DFT results

compound & symmetry & system & theory & remark & net spin moment [Bohr magnetons per atom] & experiment \\
\hline
B2 CoFe & Pm-3m & at 3 GPa & DFT-PBE & - & 2.29 & CoFe (CsCl type (B2), Pm-3m) at ambient pressure: saturation moment per atom = 2.35 μB (atomically ordered) \\
L12 Fe$_{3}$Pt & - & - & DFT-PBE & - & 2.13 & saturation moment per atom = 2.2 μB (Cu3Au (L1_2) type, ordered, extrapolated to 0 K, magnetization) \\
Sr3CuFe2O6 & P4/mmm & +1.6% biaxial strain in the (001) plane & DFT-PBEsol & - & 0.55 & - \\
SrGeVO$_{4}$ & Pnma, No. 62 & - & DFT-r2SCAN & - & 0.00 & - \\
antiperovskite Fe$_{3}$GaC & - & - & PBE+D2 & - & 0.64 & - \\
GdLuBr$_{6}$ & - & atomically thin sheet & PW91+U & - & 0.88 & - \\
Lu2Ru3Fe3Si4 & P2/m & on the lattice of La2Ru3Fe3Si4 & revPBE+U & - & 0.37 & - \\
VZrSe$_{4}$ & - & atomically thin sheet, biaxial in-plane strain ε = +2.4% & DFT-PBEsol & - & 0.18 & - \\
antiperovskite Mn$_{3}$GaC & - & AFM, alternating (111) planes & DFT-r2SCAN & - & 0.00 & Mn3GaC (cubic perovskite, Pm-3m): saturation moment per atom = 0.852 μB (ferromagnetic cubic phase) \\
CuCoPtNi & Pmmm, No. 47 & +1.5% (100) biaxial strain, out-of-plane dimension fixed & DFT-PBEsol & - & 0.70 & - \\
maricite NaMnPO$_{4}$ & Pnma, No. 62 & -1.5% (100) biaxial strain, out-of-plane dimension fixed & DFT-PBEsol & not the ground state & 0.71 & - \\
FeCoMnNi & Pmmm, No. 47 & - & DFT-PBEsol & - & 1.04 & FeCoMnNi (fcc, Fm-3m): saturation moment per atom = 0.19 μB (as-cast, not at 0 K) \\